Computed values

r2SCAN+rVV10 with HSE06 band edges predicts that cubic BeSe(110) with a tetragonal NiSi3P4(102) overlayer has a valence band lineup (NiSi3P4 measured from BeSe) of 1.72 eV and a conduction band lineup (NiSi3P4 measured from BeSe) of -0.701 eV.
r2SCAN+rVV10 gives hexagonal GaS(0001) on cubic ZrO2(111), lattice match 2 a work of separation of 0.279 J/m2, a closest atomic contact across the interface of 3.09 Å and an interfacial dipole shift of 0.0201 eV.
r2SCAN+rVV10 gives Pm-3m RuAl(110) on F-43m TiPtSn(110) (remark: this method failed a lab check: work of separation) a work of separation of 4.57 J/m2.
r2SCAN+rVV10 gives Fm-3m SrS(100) on P21/c As2Se3(010) a work of separation of 0.357 J/m2, a closest atomic contact across the interface of 3.03 Å and an interfacial dipole shift of -0.445 eV.
DFT-r2SCAN predicts that Mg3S4 in P-3m1 has a volume of 18.7 Å^3/atom.
r2SCAN+rVV10 predicts that Fm-3m Ag(100) on P4/mmm MnAl(101) has a work of separation of 2.33 J/m2, a closest atomic contact across the interface of 2.56 Å and a contact potential difference of -0.441 eV.
r2SCAN+rVV10 with HSE06 band edges predicts that the V(110)–ZrO2(001) (baddeleyite structure) interface has an n-type barrier height of 0.917 eV.
r2SCAN+rVV10 gives orthorhombic TiSi(210) on hexagonal AlN(10-10) a closest atomic contact across the interface of 1.83 Å and an interfacial dipole shift of 0.508 eV.
r2SCAN+rVV10 predicts that cubic NdSb(100) on cubic MgO(100) (remark: this method failed a lab check: work of separation) has a work of separation of 0.506 J/m2.
r2SCAN+rVV10 with HSE06 band edges predicts that monoclinic NiPS3(001) with a trigonal MgBr2(0001) overlayer has a valence band lineup (MgBr2 measured from NiPS3) of -1.11 eV and a conduction band lineup (MgBr2 measured from NiPS3) of 1.36 eV.
r2SCAN+rVV10 with HSE06 band edges predicts that trigonal Te(10-10) with a cubic NaBr(100) overlayer has a valence band lineup (NaBr measured from Te) of -2.25 eV and a conduction band lineup (NaBr measured from Te) of 2.67 eV.
DFT-r2SCAN predicts that ZrTa2C2 in R-3m has a shear modulus G of 166 GPa and a tensile modulus of 408 GPa.
r2SCAN with HSE06 band edges predicts that AuGa2 on GaP(001) (remark: this method failed a lab check: a barrier's change between two contacts on one III–V crystal; this method failed a lab check: a barrier's change between two nitrides or other such compounds on Si or Ge) has an n-type barrier height of 1.44 eV and a p-type barrier height of 0.795 eV.
r2SCAN+rVV10 with HSE06 band edges gives a cubic ZrC(100) contact on cubic TlCl(100) (remark: this method failed a lab check: a barrier's change between two metals on one substrate) an n-type barrier height of 0.404 eV and a p-type barrier height of 1.86 eV.
r2SCAN+rVV10 gives TiO2(112) (I4_1/amd) on rhombohedral La4Ti3O12(10-14) a work of separation of 1.45 J/m2, a closest atomic contact across the interface of 1.88 Å and an interfacial dipole shift of 1.69 eV.
DFT-r2SCAN gives Cd3GeO5(101) surface in P4/nmm an E_surf of 0.88 J/m2.
r2SCAN+rVV10 gives P42/mnm CrO2(110) on P6/mmm NbB2(10-11) a work of separation of 2.15 J/m2, a closest atomic contact across the interface of 1.37 Å and a contact potential difference of 1.65 eV.
r2SCAN+rVV10 with HSE06 band edges predicts that HfSe2 on WTe2 (remark: unreliable, as it has next to no gap; this method failed a lab check: barrier for holes) has a valence band lineup (WTe2 measured from HfSe2) of 1.06 eV.
r2SCAN+rVV10 with HSE06 band edges predicts that a cubic YB6(111) contact on hexagonal GaN(11-20) (remark: this method failed a lab check: a barrier's change between two metals on one substrate) has an n-type barrier height of 1.40 eV and a p-type barrier height of 1.80 eV.
r2SCAN+rVV10 with HSE06 band edges gives rhombohedral ZnSnF6(01-12) with a rhombohedral AlF3(0001) overlayer, lattice match 2 a valence band lineup (AlF3 measured from ZnSnF6) of -1.52 eV and a conduction band lineup (AlF3 measured from ZnSnF6) of 2.90 eV.
r2SCAN+rVV10 predicts that TeO3 in R32 has a net magnetization of 0.00 Bohr magnetons per atom.
r2SCAN+rVV10 predicts that W(110) on ZrO2(001) (tetragonal zirconia structure) (remark: this method failed a lab check: a work of adhesion's change between two substrates) has a work of separation of 2.13 J/m2, a work of adhesion (capped at twice the metal surface energy) of 2.13 J/m2 and a Young's contact angle of 117 °.
r2SCAN+rVV10 with HSE06 band edges gives a cubic TiC(100) contact on hexagonal BeO(10-10) (remark: this method failed a lab check: a barrier's change between two metals on one substrate) an n-type barrier height of 5.59 eV and a p-type barrier height of 4.01 eV.
HSE06 with r2SCAN's spin-orbit shift gives a bilayer with PtSTe on top of MoSTe a calculated band gap of MoSTe of 1.49 eV and a calculated band gap of PtSTe of 1.23 eV.
r2SCAN+rVV10 predicts that Fm-3m Al(100) on Ia-3 In2O3(100), fit 3 has a closest atomic contact across the interface of 1.81 Å.
DFT-r2SCAN predicts that LuTc2SiC in Immm has a net magnetization of 0.00 Bohr magnetons per atom.
r2SCAN+rVV10 with HSE06 band edges predicts that rhombohedral Ba3Nb2O8(0001) with a hexagonal PbI2(0001) [4H polytype] overlayer has a valence band lineup (PbI2 measured from Ba3Nb2O8) of -0.804 eV and a conduction band lineup (PbI2 measured from Ba3Nb2O8) of -4.80 eV.
r2SCAN+rVV10 with HSE06 band edges predicts that tetragonal SrO2(001) with a monoclinic LuNbO4(110) overlayer has a valence band lineup (LuNbO4 measured from SrO2) of -0.599 eV and a conduction band lineup (LuNbO4 measured from SrO2) of -0.100 eV.
r2SCAN+rVV10 with HSE06 band edges gives a bilayer with Bi2Se3 on top of Sb2Te3 (remark: unreliable, as it has next to no gap) a conduction band lineup (Bi2Se3 measured from Sb2Te3) of -0.614 eV.
r2SCAN+rVV10 predicts that hexagonal NbN(10-10) on hexagonal WB2(10-12) has a work of separation of 2.74 J/m2, a closest atomic contact across the interface of 1.61 Å and a contact potential difference of 0.681 eV.
r2SCAN+rVV10 with HSE06 band edges predicts that a cubic Pt(100) contact on tetragonal SrHCl(001) (remark: this method failed a lab check: a barrier's change between two metals on one substrate) has an n-type barrier height of 2.72 eV and a p-type barrier height of 2.32 eV.
DFT-r2SCAN gives Zn2Mn3Cr4SbS8 in P31m a net magnetization of 0.00 Bohr magnetons per atom.